Simulation summary

film of Ni (001) on PdCoO2 (01−11)
functional: r2SCAN+rVV10
work of separation: 2.95 J/m^2
adhesion energy Wad (capped at twice the metal's surface energy): 2.95 J/m^2
wetting angle: 89 degrees
interfacial separation: 1.26 Å

As in place of Si at the interface of TiSi(111) on Si(001), 1.12×10¹⁴ per cm²
functional: HSE06
remark: an idealized interface; the same calculation in r2SCAN failed its lab check
electron injection barrier at the contact: 0.50 eV
barrier height for hole injection from the contact: 0.65 eV

1L MoTe2 channel with an a-BeO dielectric
functional: r2SCAN with hybrid band edges
remark: a learned potential made the glass; this method failed its lab check
electron barrier from MoTe2 into BeO: 3.506 eV
hole barrier from MoTe2 into BeO: 3.456 eV

film of Zr (0001) on BiOCl (001)
functional: r2SCAN+rVV10 with HSE06 band edges
ΦBn: 0.54 eV

YSi on a c-BN (110) substrate
functional: r2SCAN with HSE06 band edges
remark: this method failed its lab check
ΦBn: 2.75 eV
ΦBp: 3.03 eV

InN (10-10) (P63mc)/C (100) (Fd-3m) interface, fit 3
functional: r2SCAN+rVV10
work of separation: 2.14 J/m^2
min. cross-interface atomic distance: 1.29 Å
interfacial dipole: -0.68 eV

SrTiO3/KTaO3 on Sr0.5Pb0.5TiO3(001)
functional: a dielectric-dependent hybrid + SOC
hole barrier from SrTiO3 into KTaO3: 0.482 eV
calculated energy gap of SrTiO3: 3.439 eV
calculated energy gap of KTaO3: 3.836 eV

crystalline V3AlN4 on amorphous HfO2 with 7 O/nm² between them
functional: r2SCAN
remark: a learned potential made the glass; this method failed its lab check
gate electrode EWF: 4.073 eV